DFT results

M-phase (P21/c) HfO2 (-101) film with 8 layers of metal ions and vacuum on both sides, each face with 1 O exchanged for NH per 35 Å² by r²SCAN on r²SCAN+rVV10 geometries (remark: not checked against measurements) → γ_surf (mean of both faces, relative to the crystal and free NH3 and H2O at 0 K) 2.06 J/m2, formation energy relative to bulk monoclinic P21/c and gas-phase NH3 and H2O at 0 K 558.0 meV per cation, E_sub per O replaced by NH (referenced to the clean slab, NH3 consumed, H2O formed, negative if favored) 0.966 eV
a free-standing (110) film of 6 cation layers cut from monoclinic (P21/c) ZrO2, bare by HSE06 on r²SCAN+rVV10 geometries (remark: not checked against measurements) → γ_surf (mean of both faces) 1.36 J/m2, excess energy over the monoclinic bulk crystal (space group P21/c) 545.5 meV per cation, abs(E_vac(top face) − E_vac(bottom face)) 0.00 eV